First-principles data

wurtzite Al0.67Sc0.33N with P on 8.33% of the anion sites, stress-free, one quasi-random Al32Sc16P4N44 cell, single domain
functional: HSE06
remark: not checked against measurements
piezoelectric modulus e33: 1.85 C/m²
piezoelectric modulus e31: -0.59 C/m²
piezoelectric modulus e15: -0.22 C/m²
e31,f piezoelectric coefficient of a substrate-clamped film: -1.46 C/m²

wurtzite Ga0.75Sc0.25N containing 16.7 at.% yttrium relative to total cations, zero external stress, random alloy modelled by one Ga28Sc12Y8N48 SQS, no domain walls
functional: LDA
remark: not checked against measurements
piezoelectric modulus e33: 2.46 C/m²
piezoelectric modulus e31: -0.65 C/m²
piezoelectric modulus e15: -0.30 C/m²
e31,f piezoelectric coefficient of a substrate-clamped film: -2.34 C/m²

polar orthorhombic (Pca21) ZrO2 with Sr on 6.25% of the cation sites and compensating vacancies on 3.12% of the O sites, (001) film at -2% biaxial strain, one quasi-random Zr30Sr2O62 cell, single domain, axis 1 the long one and 3 along the polarization as counted from fluorite
functional: PBEsol
remark: not checked against measurements; functionals disagree widely
piezoelectric modulus e33: -1.01 C/m²

Pca2₁ HfO2 with 3.12% Sr on cation sites, compensated by vacancies on 1.56% of O sites, (001) thin film under +3% epitaxial strain, equal biaxial, one Hf31SrO63 SQS supercell, single-domain, Cartesian 1 along the longest lattice vector of the polar cell, 3 along +P with fluorite as the zero of polarization
functional: PBEsol
remark: not checked against measurements
piezoelectric modulus e33: -2.83 C/m²
piezoelectric modulus e31: -4.87 C/m²
piezoelectric modulus e32: -2.77 C/m²
piezoelectric modulus e15: -0.89 C/m²
piezoelectric modulus e24: 0.18 C/m²

wurtzite AlN containing 8.33 at.% scandium relative to total cations, zero external stress, random alloy modelled by one Al44Sc4N48 SQS, no domain walls
functional: r2SCAN+rVV10
piezoelectric modulus e33: 1.75 C/m²
piezoelectric modulus e31: -0.64 C/m²
piezoelectric modulus e15: -0.30 C/m²
e31,f piezoelectric coefficient of a substrate-clamped film: -1.27 C/m²

Hf0.5Zr0.5O2 in the polar orthorhombic Pca2_1 structure with Al replacing 6.25% and Gd replacing 6.25% of the cations, charge-balanced by vacancies on 3.12% of the O sites, at zero stress, single quasirandom Hf14Zr14Al2Gd2O62 supercell without domain walls, tensor axes: 1 long axis, 3 along P (P = 0 in fluorite)
functional: r2SCAN+rVV10
remark: not checked against measurements; functionals disagree widely
piezoelectric modulus e33: -2.32 C/m²

(Ca, Hf)-codoped w-GaN with Ca on 16.7% and Hf on 16.7% of cation sites, (0001) layer biaxially strained by +2%, one quasi-random Ga32Ca8Hf8N48 structure, one polar domain
functional: r2SCAN+rVV10
remark: not checked against measurements
piezoelectric modulus e33: 1.90 C/m²
piezoelectric modulus e31: -0.38 C/m²
piezoelectric modulus e15: -0.17 C/m²
e31,f piezoelectric coefficient of a substrate-clamped film: -1.41 C/m²

wurtzite AlN with Gd on 33.3% of the cation sites, (0001) film at -3% biaxial strain, one quasi-random Al32Gd16N48 cell, single domain
functional: PBEsol
remark: not checked against measurements
piezoelectric modulus e33: 1.08 C/m²
piezoelectric modulus e31: -0.87 C/m²
piezoelectric modulus e15: -0.80 C/m²
e31,f piezoelectric coefficient of a substrate-clamped film: -1.37 C/m²

Pca2₁ ZrO2, monodomain (111) film at a biaxial strain of +3%, Voigt axes set with 1 on the long axis and 3 on the polarization vector counted from the fluorite structure
functional: r2SCAN+rVV10
remark: not checked against measurements
piezoelectric modulus e33: -2.03 C/m²
piezoelectric modulus e31: -3.58 C/m²
piezoelectric modulus e32: -2.71 C/m²
piezoelectric modulus e15: -0.47 C/m²
piezoelectric modulus e24: 0.86 C/m²

polar orthorhombic (Pca21) HfO2 with Sc on 9.38% of the cation sites and P on 9.38% of the cation sites, stress-free, one quasi-random Hf26Sc3P3O64 cell, single domain, axis 1 the long one and 3 along the polarization as counted from fluorite
functional: r²SCAN
remark: not checked against measurements; functionals disagree widely
piezoelectric modulus e33: -0.61 C/m²

Pca2₁ ZrO2 with 6.25% Y on cation sites, compensated by vacancies on 1.56% of O sites, (001) thin film under -2% epitaxial strain, equal biaxial, one Zr30Y2O63 SQS supercell, single-domain, Cartesian 1 along the longest lattice vector of the polar cell, 3 along +P with fluorite as the zero of polarization
functional: r2SCAN+rVV10
remark: not checked against measurements; functionals disagree widely
piezoelectric modulus e33: -0.95 C/m²

polar orthorhombic (Pca21) Hf0.5Zr0.5O2 with Er on 6.25% of the cation sites and compensating vacancies on 1.56% of the O sites, (001) film at +2% biaxial strain, one quasi-random Hf15Zr15Er2O63 cell, single domain, axis 1 the long one and 3 along the polarization as counted from fluorite
functional: r2SCAN+rVV10
remark: not checked against measurements
piezoelectric modulus e33: -1.97 C/m²
piezoelectric modulus e31: -2.58 C/m²
piezoelectric modulus e32: -1.84 C/m²
piezoelectric modulus e15: -0.48 C/m²
piezoelectric modulus e24: 0.47 C/m²